Formula; Space group; Method; Magnetization M [μB per atom]
SnScP2; R-3m; r2SCAN; 0.0
ferberite (FeWO4); P2/c; r²SCAN+U; 0.0
magnesium tungstate (MgWO4); F-43m; r²SCAN+U; 0.0
Re3CN; R-3m; r2SCAN; 0.0
AlCo3O6; R-3; r2SCAN; 0.0
Li5CuP2O8; Pm; r²SCAN+U; 0.0
TiHfCu3NaO6; P6_322; r2SCAN; 0.0
polonium dioxide (PoO2); P6_3/mmc; r2SCAN; 0.0
CdS; R3m; r2SCAN; 0.0
AuGe4P3; P-43m; r²SCAN+rVV10; 0.0
Pd3Cu2O8; C2/m; r²SCAN+U; 0.0
LuAP (LuAlO3); P6_3/mmc; r2SCAN; 0.0
Cu2SiC2O2F6; P-3; r²SCAN+U+rVV10; 0.0
LaLuO3; Pnma; HSE06; 0.0
Cu2La2O5; Pbam; r2SCAN; 0.0
InNb4O6; P4/mmm; r2SCAN; 0.0